Ti₄BN₂ (Cmcm, orthorhombic) was studied in r2SCAN meta-GGA, where its near-Fermi-level density of states (DOS, window half-width ≈ 0.4 eV) equals 0.437 states/eV per atom. The Au(Pd)[0] defect in Zr₂PdAu (P4/mmm, tetragonal) (32-atom cell) was studied in DFT (PBEsol), where its near-Fermi-level density of states (DOS, window half-width ≈ 0.4 eV) equals 0.967 states/eV per atom. Within HSE06 hybrid DFT, the In(Sc) defect (5-fold site) in Sc₅Te₃ (P3̄1m, trigonal) (1 in 30) is found to have a near-Fermi-level density of states (DOS, window half-width ≈ 0.4 eV) of 0.588 states/eV per atom. Within DFT-LDA, the Hᵢ[0] defect in Zr₆ZnSb₂ (P31m, trigonal) (27-atom cell) is found to have a near-Fermi-level density of states (DOS, window half-width ≈ 0.4 eV) of 0.682 states/eV per atom. The Te(Ag)[0] defect (6-fold site) in Pt₃Ag₃Te₈ (R3̄m, rhombohedral) (28-atom cell) was studied in DFT (PBEsol), where its near-Fermi-level density of states (DOS, window half-width ≈ 0.4 eV) equals 0.462 states/eV per atom. Within DFT (PBEsol), the v(Zr)[0] defect (8-fold site) in Zr₅Sn₃S (P6₃/mcm, hexagonal) (36-atom cell) is found to have a near-Fermi-level density of states (DOS, window half-width ≈ 0.4 eV) of 0.592 states/eV per atom. Within r2SCAN meta-GGA, Ti6Al2N (P-3m1) is found to have a near-Fermi-level density of states (DOS, window half-width ≈ 0.4 eV) of 0.902 states/eV per atom. Ba substituting for La in LaPd4Se2 (P42/mnm) (1 in 4) was studied in HSE06 hybrid DFT, where its near-Fermi-level density of states (DOS, window half-width ≈ 0.4 eV) equals 0.389 states/eV per atom.